DFT results

We ran DFT-PBEsol on tetragonal O6 Sn1 Sr2 Zr1 (P4/m) (under biaxial strain of +2% in the (001) plane) and found that its hole mass (harmonic mean over directions) is 1.178 m_e, its energy relative to the unstrained cell is 9.234 meV/atom and its mean in-plane stress, positive in tension is 5.498 GPa.
When cubic Li8 O1 Se3 (Pm-3m) is calculated with RPBE (remark: doubtful), the hole mass (harmonic mean over directions) is 0.680 m_e.
We ran DFT-PBE on Ti2Si3C5 (P3m1) and found that its hole mass (harmonic mean over directions) is 1.838 m_e.
We ran DFT-PBE on rhombohedral Mg1 Pb1 S1 Se1 (R3m) and found that its hole mass (harmonic mean over directions) is 0.298 m_e, its shear modulus (Hill average) is 29.85 GPa, its Young's modulus (Hill average) is 76.16 GPa, its elastic constant C11 is 90.86 GPa and its elastic constant C12 is 37.14 GPa.
When cubic Ba1 Ca1 O6 Sn2 (Fm-3m) is calculated with DFT-PBEsol (remark: doubtful), the hole mass (harmonic mean over directions) is 0.967 m_e.
When trigonal Cd4 Se1 Te3 (P3m1) is calculated with SCAN, the hole mass (harmonic mean over directions) is 0.207 m_e.
We ran DFT-r2SCAN on Y2NBr3 (Ibam) (at 3 GPa) and found that its hole mass (harmonic mean over directions) is 0.663 m_e.
We ran DFT (LDA) on monoclinic Ga8 S3 Se5 (Cm) and found that its hole mass (harmonic mean over directions) is 0.298 m_e.
When monoclinic Ge1 Si1 (C2/m) ((100) plane strained biaxially by +1.5%, remaining dimensions unchanged) is calculated with DFT-PBEsol, the hole mass (harmonic mean over directions) is 0.106 m_e.
We ran DFT (LDA) on orthorhombic Cs3 H4 Na1 (Pmmm) (remark: doubtful) and found that its hole mass (harmonic mean over directions) is 0.480 m_e.
When tetragonal Bi1 Hf2 K1 O6 (P4/mmm) is calculated with DFT-r2SCAN (remark: doubtful), the hole mass (harmonic mean over directions) is 1.722 m_e.
We ran DFT-r2SCAN on cinnabar-type HgTe (under biaxial strain of -1% in the (0001) plane) and found that its hole mass (harmonic mean over directions) is 0.710 m_e, its energy relative to the unstrained cell is 0.482 meV/atom and its mean in-plane stress, positive in tension is -0.248 GPa. Experimentally, unstrained HgTe (F-43m) has a hole mass of 0.4 m_e (weighted average).
When tetragonal Ca2 Nb1 O6 Sc1 (P4/mmm) is calculated with BLYP, the hole mass (harmonic mean over directions) is 1.504 m_e.
When zinc blende CuBr is calculated with r²SCAN+D3(BJ), the hole mass (harmonic mean over directions) is 0.626 m_e. Experiment gives it a hole mass of 1.4 m_e.
We ran LAK on monoclinic Al1 Ga1 N6 Y4 (Cm) (using the In4AlGaN6 cell parameters) (remark: doubtful) and found that its hole mass (harmonic mean over directions) is 2.045 m_e.
When trigonal Al4 S1 Se2 Te1 (P3m1) (+1.6% axial strain along [1-100] at fixed cross-section) is calculated with DFT (LDA), the hole mass (harmonic mean over directions) is 0.305 m_e.
When cubic O3 Pb1 Si1 (Pm-3m) (under biaxial strain of +0.8% in the (111) plane) is calculated with DFT-PBE, the hole mass (harmonic mean over directions) is 0.508 m_e, the energy relative to the unstrained cell is 1.871 meV/atom and the mean in-plane stress, positive in tension is 3.920 GPa.
When orthorhombic As2 Ba2 Ca1 (Cmc21) is calculated with PBE+D3, the hole mass (harmonic mean over directions) is 0.456 m_e.
We ran DFT-PBEsol on trigonal La1 Li1 O9 Sr1 Zr3 (P3m1) and found that its hole mass (harmonic mean over directions) is 1.562 m_e.
We ran DFT-PBE on YSc3InN5 (R3m) and found that its hole mass (harmonic mean over directions) is 0.416 m_e, its shear modulus (Hill average) is 117.9 GPa, its Young's modulus (Hill average) is 290.5 GPa, its elastic constant C11 is 358.8 GPa and its elastic constant C12 is 100.6 GPa.
When orthorhombic Ba3 O9 Sn1 Ti2 (Cmmm) (under biaxial strain of -1% in the (001) plane) is calculated with DFT-PBE (remark: doubtful), the hole mass (harmonic mean over directions) is 1.202 m_e.
When β-Si3N4 (-1.5% [0001] uniaxial strain) is calculated with DFT-PBEsol, the hole mass (harmonic mean over directions) is 1.051 m_e, the energy relative to the unstrained cell is 3.786 meV/atom and the uniaxial stress, positive in tension is -7.649 GPa.
We ran DFT-PBEsol on YScNb2O8 (P2) (+1.5% biaxial strain in the (001) plane) and found that its hole mass (harmonic mean over directions) is 1.886 m_e, its energy relative to the unstrained cell is 2.138 meV/atom and its mean in-plane stress, positive in tension is 2.364 GPa.
When trigonal Mo4 S1 Se7 (P3m1) ((0001) plane strained biaxially by +2%, remaining dimensions unchanged) is calculated with r²SCAN+D3(BJ), the hole mass (harmonic mean over directions) is 0.971 m_e, the energy relative to the unstrained cell is 11.03 meV/atom and the mean in-plane stress, positive in tension is 4.422 GPa.
We ran RPBE on rhombohedral Bi2 Mg1 O6 Ti1 (R3) (remark: doubtful) and found that its hole mass (harmonic mean over directions) is 1.739 m_e.
We ran PBE+U on pyrophanite (MnTiO3) (R-3) and found that its hole mass (harmonic mean over directions) is 2.692 m_e and its largest spin moment on one atom is 4.454 μB. Experimentally, it has an ordered moment of 4.6 μB (for Mn, neutron diffraction).
When tetragonal H2 Li1 Rb1 (P4/mmm) is calculated with TPSS (remark: doubtful), the hole mass (harmonic mean over directions) is 0.748 m_e.
When hexagonal Cu1 Li1 S1 (P63/mmc) (under biaxial strain of +3% in the (0001) plane) is calculated with DFT-PBE, the hole mass (harmonic mean over directions) is 0.262 m_e, the energy relative to the unstrained cell is 17.24 meV/atom and the mean in-plane stress, positive in tension is 5.707 GPa.
When monoclinic La1 O6 Y3 (Cm) (+1.6% axial strain along [001] at fixed cross-section) is calculated with DFT-PBEsol (remark: doubtful), the hole mass (harmonic mean over directions) is 1.058 m_e.
We ran DFT-PBEsol on trigonal Cd4 Ge1 O8 Si1 (P3m1) and found that its hole mass (harmonic mean over directions) is 1.385 m_e, its shear modulus (Hill average) is 27.65 GPa, its Young's modulus (Hill average) is 76.41 GPa, its elastic constant C11 is 119.0 GPa and its elastic constant C12 is 90.02 GPa.
We ran TPSS on marcasite-type RuP2 (+2% [100] uniaxial strain) and found that its hole mass (harmonic mean over directions) is 0.256 m_e.
We ran DFT-PBE on ferroelectric orthorhombic ZrO2 (under biaxial strain of +2% in the (100) plane) and found that its hole mass (harmonic mean over directions) is 1.827 m_e, its energy relative to the unstrained cell is 11.53 meV/atom and its mean in-plane stress, positive in tension is 8.190 GPa.